Simulation summary

r2SCAN meta-GGA run on tetragonal YVPt₆ (space group P4/mmm) finished: log moment slope with log volume = 1.96, hydrostatic bulk modulus = 214 GPa
r2SCAN meta-GGA run on orthorhombic Ca₅YMg₄ (space group Pmmm) finished: log moment slope with log volume = 0.10, hydrostatic bulk modulus = 26.6 GPa
r2SCAN meta-GGA run on rhombohedral Y₂CrIr₃ (space group R3̄m) finished: log moment slope with log volume = 1.49, hydrostatic bulk modulus = 173 GPa
r2SCAN meta-GGA run on Zr6FeGe2 (space group P-62m) finished: log moment slope with log volume = 4.42, hydrostatic bulk modulus = 106 GPa